DFT results

## In11 La5 Ni6 (100) surface [No. 65], terminated by Ni over 2 Ni and, on the other side, terminated by LaIn5 over Ni
DFT (r2SCAN) results
mean surface excess energy per unit area: 1.09 J m⁻²
average isotropic surface stress (positive = tensile): 1.3 N/m